r²SCAN run on platinum titanium silicide (Pt2TiSi) in Cmcm finished: imaginary part of the interband dielectric function at 3 eV = 17, imaginary part of the interband dielectric function at 5 eV = 9.4
r²SCAN run on intermetallic BaAg2GaAl in Imm2 finished: imaginary part of the interband dielectric function at 0.5 eV = 18, imaginary part of the interband dielectric function at 0.75 eV = 26, imaginary part of the interband dielectric function at 1 eV = 30, imaginary part of the interband dielectric function at 1.25 eV = 26, imaginary part of the interband dielectric function at 1.5 eV = 30, imaginary part of the interband dielectric function at 2 eV = 18
r²SCAN run on TaCoB2 in Pnma finished: imaginary part of the interband dielectric function at 0.5 eV = 77, imaginary part of the interband dielectric function at 0.75 eV = 52, imaginary part of the interband dielectric function at 1 eV = 61, imaginary part of the interband dielectric function at 1.25 eV = 44, imaginary part of the interband dielectric function at 1.5 eV = 30, imaginary part of the interband dielectric function at 2 eV = 17
r²SCAN run on intermetallic Pd8Al in I4/mmm finished: imaginary part of the interband dielectric function at 0.5 eV = 71, imaginary part of the interband dielectric function at 0.75 eV = 53, imaginary part of the interband dielectric function at 1 eV = 43, imaginary part of the interband dielectric function at 1.25 eV = 32, imaginary part of the interband dielectric function at 1.5 eV = 25, imaginary part of the interband dielectric function at 2 eV = 17
r2SCAN+rVV10 run on C18H16BrS8 in P-1 finished: imaginary part of the interband dielectric function at 3 eV = 2.9, imaginary part of the interband dielectric function at 5 eV = 1.4
r²SCAN run on Ba3ZnSi3 in Imm2 finished: imaginary part of the interband dielectric function at 3 eV = 12, imaginary part of the interband dielectric function at 5 eV = 7.4
r²SCAN run on intermetallic LaMn2Al9 in P6/mmm finished: imaginary part of the interband dielectric function at 3 eV = 18, imaginary part of the interband dielectric function at 5 eV = 10
r²SCAN run on Ca5PdAg2 in Pbam finished: imaginary part of the interband dielectric function at 0.5 eV = 77, imaginary part of the interband dielectric function at 0.75 eV = 50, imaginary part of the interband dielectric function at 1 eV = 35, imaginary part of the interband dielectric function at 1.25 eV = 23, imaginary part of the interband dielectric function at 1.5 eV = 16, imaginary part of the interband dielectric function at 2 eV = 7.0
r²SCAN run on MgTi4SnC2 in P-6m2 finished: imaginary part of the interband dielectric function at 0.5 eV = 61, imaginary part of the interband dielectric function at 0.75 eV = 43, imaginary part of the interband dielectric function at 1 eV = 33, imaginary part of the interband dielectric function at 1.25 eV = 22, imaginary part of the interband dielectric function at 1.5 eV = 18, imaginary part of the interband dielectric function at 2 eV = 16
r²SCAN run on intermetallic PtGa5 in I4/mcm finished: imaginary part of the interband dielectric function at 3 eV = 22, imaginary part of the interband dielectric function at 5 eV = 6.9
r²SCAN run on hafnium rhodium germanide (HfRh6Ge4) in P-6m2 finished: imaginary part of the interband dielectric function at 0.5 eV = 37, imaginary part of the interband dielectric function at 0.75 eV = 44, imaginary part of the interband dielectric function at 1 eV = 37, imaginary part of the interband dielectric function at 1.25 eV = 30, imaginary part of the interband dielectric function at 1.5 eV = 23, imaginary part of the interband dielectric function at 2 eV = 22
r²SCAN run on ScMgSn4 in I4/mcm finished: imaginary part of the interband dielectric function at 0.5 eV = 114, imaginary part of the interband dielectric function at 0.75 eV = 57, imaginary part of the interband dielectric function at 1 eV = 39, imaginary part of the interband dielectric function at 1.25 eV = 37, imaginary part of the interband dielectric function at 1.5 eV = 26, imaginary part of the interband dielectric function at 2 eV = 20
r2SCAN+rVV10 run on intermetallic Ba2AuGa in R3m finished: imaginary part of the interband dielectric function at 0.5 eV = 32, imaginary part of the interband dielectric function at 0.75 eV = 36, imaginary part of the interband dielectric function at 1 eV = 34, imaginary part of the interband dielectric function at 1.25 eV = 27, imaginary part of the interband dielectric function at 1.5 eV = 18, imaginary part of the interband dielectric function at 2 eV = 9.1
r²SCAN run on manganese ruthenium rhodium silicide (MnRuRhSi) in F-43m finished: imaginary part of the interband dielectric function at 3 eV = 18, imaginary part of the interband dielectric function at 5 eV = 9.7
r²SCAN run on intermetallic Mg3TiPt12 in P4/mmm finished: imaginary part of the interband dielectric function at 0.5 eV = 53, imaginary part of the interband dielectric function at 0.75 eV = 53, imaginary part of the interband dielectric function at 1 eV = 40, imaginary part of the interband dielectric function at 1.25 eV = 36, imaginary part of the interband dielectric function at 1.5 eV = 34, imaginary part of the interband dielectric function at 2 eV = 35
r2SCAN+rVV10 run on silver copper selenide (AgCu2Se2) in P-3m1 finished: imaginary part of the interband dielectric function at 0.5 eV = 27, imaginary part of the interband dielectric function at 0.75 eV = 14, imaginary part of the interband dielectric function at 1 eV = 5.9, imaginary part of the interband dielectric function at 1.25 eV = 4.4, imaginary part of the interband dielectric function at 1.5 eV = 2.6, imaginary part of the interband dielectric function at 2 eV = 0.17
r2SCAN+rVV10 run on lanthanum iridium sulfide (La2IrS) in R-3m finished: imaginary part of the interband dielectric function at 3 eV = 9.0, imaginary part of the interband dielectric function at 5 eV = 9.3
r²SCAN run on intermetallic Ni5Al6 in Immm finished: imaginary part of the interband dielectric function at 3 eV = 9.8, imaginary part of the interband dielectric function at 5 eV = 8.6
r²SCAN run on intermetallic TaFe4Co in F-43m finished: imaginary part of the interband dielectric function at 0.5 eV = 65, imaginary part of the interband dielectric function at 0.75 eV = 63, imaginary part of the interband dielectric function at 1 eV = 42, imaginary part of the interband dielectric function at 1.25 eV = 39, imaginary part of the interband dielectric function at 1.5 eV = 38, imaginary part of the interband dielectric function at 2 eV = 29
r²SCAN run on Au4Ge2Bi3 in P-1 finished: imaginary part of the interband dielectric function at 3 eV = 13, imaginary part of the interband dielectric function at 5 eV = 5.2
r²SCAN run on intermetallic Mg2PtCu in Fm-3m finished: imaginary part of the interband dielectric function at 0.5 eV = 38, imaginary part of the interband dielectric function at 0.75 eV = 43, imaginary part of the interband dielectric function at 1 eV = 35, imaginary part of the interband dielectric function at 1.25 eV = 21, imaginary part of the interband dielectric function at 1.5 eV = 9.4, imaginary part of the interband dielectric function at 2 eV = 7.9
r²SCAN run on yttrium palladium antimonide (YPd2Sb2) in P4/nmm finished: imaginary part of the interband dielectric function at 0.5 eV = 62, imaginary part of the interband dielectric function at 0.75 eV = 39, imaginary part of the interband dielectric function at 1 eV = 24, imaginary part of the interband dielectric function at 1.25 eV = 26, imaginary part of the interband dielectric function at 1.5 eV = 19, imaginary part of the interband dielectric function at 2 eV = 20
r²SCAN run on intermetallic ScMgAuGa in F-43m finished: imaginary part of the interband dielectric function at 0.5 eV = 23, imaginary part of the interband dielectric function at 0.75 eV = 36, imaginary part of the interband dielectric function at 1 eV = 36, imaginary part of the interband dielectric function at 1.25 eV = 24, imaginary part of the interband dielectric function at 1.5 eV = 16, imaginary part of the interband dielectric function at 2 eV = 13
r²SCAN run on monoclinic silver telluride finished: imaginary part of the interband dielectric function at 3 eV = 16, imaginary part of the interband dielectric function at 5 eV = 8.2
r²SCAN run on BaCaAu2Sn2 in P-3m1 finished: imaginary part of the interband dielectric function at 3 eV = 11, imaginary part of the interband dielectric function at 5 eV = 5.8
r²SCAN run on intermetallic CaIrAl5 in P4/mmm finished: imaginary part of the interband dielectric function at 3 eV = 11, imaginary part of the interband dielectric function at 5 eV = 11
r²SCAN run on intermetallic Sr3Au2Sn3 in Cmcm finished: imaginary part of the interband dielectric function at 3 eV = 11, imaginary part of the interband dielectric function at 5 eV = 5.4
r²SCAN run on Pt2Cu3Zn3 in Pmmm finished: imaginary part of the interband dielectric function at 0.5 eV = 85, imaginary part of the interband dielectric function at 0.75 eV = 52, imaginary part of the interband dielectric function at 1 eV = 30, imaginary part of the interband dielectric function at 1.25 eV = 19, imaginary part of the interband dielectric function at 1.5 eV = 14, imaginary part of the interband dielectric function at 2 eV = 11
r²SCAN run on CaPt2O4 in P42/mmc finished: imaginary part of the interband dielectric function at 3 eV = 3.0, imaginary part of the interband dielectric function at 5 eV = 3.8
r²SCAN run on intermetallic SrNiPdGa2 in I-4m2 finished: imaginary part of the interband dielectric function at 3 eV = 7.2, imaginary part of the interband dielectric function at 5 eV = 5.1
r²SCAN run on intermetallic V7Au in I4/mmm finished: imaginary part of the interband dielectric function at 0.5 eV = 109, imaginary part of the interband dielectric function at 0.75 eV = 102, imaginary part of the interband dielectric function at 1 eV = 72, imaginary part of the interband dielectric function at 1.25 eV = 49, imaginary part of the interband dielectric function at 1.5 eV = 34, imaginary part of the interband dielectric function at 2 eV = 24
r²SCAN run on intermetallic ScZr9Al2 in P4/mmm finished: imaginary part of the interband dielectric function at 3 eV = 16, imaginary part of the interband dielectric function at 5 eV = 6.9